Simulation summary

Calculations on NbSi2AsP3 in R3m with r2SCAN+rVV10 yield a bulk modulus B0 of 50 GPa.